DFT results

crystal	symmetry	case	method	remark	result
wurtzite gallium(III) nitride	-	As$_\text{N}$-As$_\text{N}$ complex, charge-state-specific ground-state geometry	HSE06	not checked against measurements	transition level above the valence band top at a hydrostatic volume change of -1.5% (+1/0) 1.372 eV; transition level above the valence band top at a hydrostatic volume change of +1.5% (+1/0) 1.323 eV; transition level above the valence band top at -2% biaxial strain in the (001) plane (+1/0) 1.471 eV; transition level above the valence band top at +2% biaxial strain in the (001) plane (+1/0) 1.108 eV; transition level above the valence band top at -1% strain under uniaxial stress along [100] in the most favourable orientation (+1/0) 1.412 eV; transition level above the valence band top at +1% strain under uniaxial stress along [100] in the most favourable orientation (+1/0) 1.332 eV
4H-SiC	P63mc	N on C's site next to a vacancy of C, in its lowest form at each charge	HSE06	its two charges lie on unlike sites or axes; not checked against measurements	transition level above the valence band top at a hydrostatic volume change of -1.5% (+1/0) 1.870 eV; transition level above the valence band top at a hydrostatic volume change of +1.5% (+1/0) 1.777 eV; transition level above the valence band top at -2% biaxial strain in the (001) plane (+1/0) 1.510 eV; transition level above the valence band top at -1% strain under uniaxial stress along [100] in the most favourable orientation (+1/0) 1.739 eV; transition level above the valence band top at +1% strain under uniaxial stress along [100] in the most favourable orientation (+1/0) 1.787 eV
wurtzite AlN	P63mc	Si on Al's site, in its lowest form at each charge	HSE06	not checked against measurements	transition level above the valence band top at a hydrostatic volume change of -1.5% (+1/-1) 5.595 eV; transition level above the valence band top at a hydrostatic volume change of +1.5% (+1/-1) 5.466 eV; transition level above the valence band top at -2% biaxial strain in the (001) plane (+1/-1) 5.742 eV; transition level above the valence band top at -1% strain under uniaxial stress along [100] in the most favourable orientation (+1/-1) 5.570 eV; transition level above the valence band top at +1% strain under uniaxial stress along [100] in the most favourable orientation (+1/-1) 5.474 eV
monoclinic hafnia	P2$_{1}$/c	Si$_\text{Hf}$-O$_\text{i}$ complex, charge-state-specific ground-state geometry	HSE06	not checked against measurements	transition level above the valence band top at a hydrostatic volume change of -1.5% (0/-2) 2.440 eV; transition level above the valence band top at a hydrostatic volume change of +1.5% (0/-2) 2.587 eV; transition level above the valence band top at -2% biaxial strain in the (001) plane (0/-2) 2.577 eV; transition level above the valence band top at +2% biaxial strain in the (001) plane (0/-2) 2.536 eV; transition level above the valence band top at -1% strain under uniaxial stress along [100] (0/-2) 2.535 eV; transition level above the valence band top at +1% strain under uniaxial stress along [100] (0/-2) 2.482 eV
silicon-I	-	Al$_\text{Si}$-In$_\text{Si}$ complex, charge-state-specific ground-state geometry	HSE06	-	transition level above the valence band top at a hydrostatic volume change of -1.5% (0/-1) 0.637 eV; transition level above the valence band top at a hydrostatic volume change of +1.5% (0/-1) 0.650 eV; transition level above the valence band top at -2% biaxial strain in the (001) plane in the most favourable orientation (0/-1) 0.578 eV; transition level above the valence band top at +2% biaxial strain in the (001) plane in the most favourable orientation (0/-1) 0.510 eV; transition level above the valence band top at -1% strain under uniaxial stress along [110] in the most favourable orientation (0/-1) 0.597 eV; transition level above the valence band top at +1% strain under uniaxial stress along [110] in the most favourable orientation (0/-1) 0.626 eV
corundum (aluminum oxide)	-	point defect Cu$_\text{Al}$, charge-state-specific ground-state geometry	HSE06	the supercell may bias an open shell's anisotropy; not checked against measurements	transition level above the valence band top at a hydrostatic volume change of -1.5% (0/-1) 2.664 eV; transition level above the valence band top at a hydrostatic volume change of +1.5% (0/-1) 2.521 eV; transition level above the valence band top at -2% biaxial strain in the (001) plane (0/-1) 2.698 eV; transition level above the valence band top at +2% biaxial strain in the (001) plane (0/-1) 2.272 eV; transition level above the valence band top at -1% strain under uniaxial stress along [100] in the most favourable orientation (0/-1) 2.585 eV; transition level above the valence band top at +1% strain under uniaxial stress along [100] in the most favourable orientation (0/-1) 2.509 eV
InGaZnO$_{4}$ (IGZO)	P2/m	N$_\text{O}$-Va$_\text{In}$ complex, cation-ordered structure, lowest-energy configuration for each charge state	HSE06	the supercell may bias an open shell's anisotropy; its two charges lie on unlike sites or axes; not checked against measurements	transition level above the valence band top at a hydrostatic volume change of -1.5% (+1/0) 2.327 eV; transition level above the valence band top at +2% biaxial strain in the (001) plane (+1/0) 2.270 eV; transition level above the valence band top at +1% strain under uniaxial stress along [100] (+1/0) 2.347 eV